First-principles data

| Crystal | System | Theory | Remark | NQCC C_Q for ¹⁷O [MHz] |
|---|---|---|---|---|
| InGaZnO4 with an amorphous structure | O atom (bonded to 1 In and 2 Ga at 1.84 to 2.21 Å), defect-free, quenched sample 8 | HSE06 on r²SCAN geometries | such values missed their lab check; a learned potential made the glass | 6.49 |